First-principles data

With DFT (PBE), we obtain for titanium monosilicide (Cmmm) (+1.5% uniaxial strain along [001], other dimensions held) an average distance from each atom to its closest neighbor of 2.653 Å, a minimum first-shell distance around Si of 2.653 Å and a longest Si bond length in the first coordination shell of 2.859 Å.

With DFT (PBEsol), we obtain for NiVAs2 (Pmn21) (+1.6% uniaxial strain along [100], other dimensions held) an average distance from each atom to its closest neighbor of 2.400 Å, a minimum first-shell distance around Ni of 2.409 Å and a longest Ni bond length in the first coordination shell of 2.951 Å.

With DFT (PBEsol), we obtain for TaHfCN (P3m1) (on the lattice of TaNbCN) an average distance from each atom to its closest neighbor of 2.215 Å and an average of the 6 shortest interatomic distances from the Hf site of 2.263 Å.

Calculations on tantalum monoboride (Fm-3m) (on the lattice of TaC) with DFT (PBE) yield an average distance from each atom to its closest neighbor of 2.239 Å and an average of the 6 shortest interatomic distances from the B site of 2.239 Å.

With DFT (PBE), we obtain for a freestanding sheet of tin ditelluride an average distance from each atom to its closest neighbor of 2.978 Å, a vertical distance between the top and bottom atoms of 3.573 Å, an a-axis length of 4.127 Å and an average of the 3 shortest interatomic distances from the Te site of 2.978 Å.

Calculations on a freestanding sheet of Zn3GeSe4 with DFT (PBE) yield an average distance from each atom to its closest neighbor of 2.555 Å, a vertical distance between the top and bottom atoms of 1.423 Å, an a-axis length of 7.095 Å and an average of the 4 shortest interatomic distances from the Zn site of 2.532 Å.

With DFT (PBE), we obtain for NaYBi (I4/mmm) (-4.5% biaxial strain in the (001) plane, other dimensions held) an average distance from each atom to its closest neighbor of 3.091 Å, a minimum first-shell distance around Bi of 3.122 Å and a longest Bi bond length in the first coordination shell of 3.260 Å.

Calculations on HfSSe (P3m1) (+1.5% shear strain between [0001] and [1-100]) with PBE+D3(BJ) yield an average distance from each atom to its closest neighbor of 2.578 Å, a minimum first-shell distance around Hf of 2.534 Å and a longest Hf bond length in the first coordination shell of 2.670 Å.

With DFT (PBEsol), we obtain for MoTi (Pm-3m) (on the lattice of NbTi) an average distance from each atom to its closest neighbor of 2.791 Å and an average of the 8 shortest interatomic distances from the Mo site of 2.791 Å.

With r²SCAN+D3(BJ), we obtain for Sn5CdO6 (Pm) (on the lattice of Sn5ZnO6) an average distance from each atom to its closest neighbor of 2.159 Å and an average of the 4 shortest interatomic distances from the Cd site of 2.273 Å.

With DFT (PBEsol), we obtain for MoRuPt4Si6 (Pm) (+2.25% shear strain between [010] and [001]) an average distance from each atom to its closest neighbor of 2.419 Å, a minimum first-shell distance around Pt of 2.360 Å and a longest Pt bond length in the first coordination shell of 2.953 Å.

With DFT (PBEsol), we obtain for TlInS2-II (R-3m) (+6.75% shear strain between [0001] and [11-20]) an average distance from each atom to its closest neighbor of 2.703 Å, a minimum first-shell distance around S of 2.597 Å and a longest S bond length in the first coordination shell of 2.677 Å.

With PBE+D3(BJ), we obtain for VPtSSe3 (P3m1) (+4.5% shear strain between [1-100] and [0001]) an average distance from each atom to its closest neighbor of 2.466 Å, a minimum first-shell distance around Se of 2.485 Å and a longest Se bond length in the first coordination shell of 2.563 Å.

With DFT (PBEsol), we obtain for galena (lead(II) sulfide) (+2.4% uniaxial strain along [001], other dimensions held) an average distance from each atom to its closest neighbor of 2.952 Å, a minimum first-shell distance around Pb of 2.952 Å and a longest Pb bond length in the first coordination shell of 3.023 Å.

Calculations on gamma-Zn3P2O8 (P21/c) (+1.5% shear strain between [001] and [010]) with DFT (PBEsol) yield an average distance from each atom to its closest neighbor of 1.648 Å, a minimum first-shell distance around P of 1.544 Å and a longest P bond length in the first coordination shell of 1.573 Å.

With DFT (PBE), we obtain for MnFeNi6 (P4/mmm) (+2.4% biaxial strain in the (110) plane, other dimensions held) an average distance from each atom to its closest neighbor of 2.515 Å, a minimum first-shell distance around Ni of 2.515 Å and a longest Ni bond length in the first coordination shell of 2.585 Å.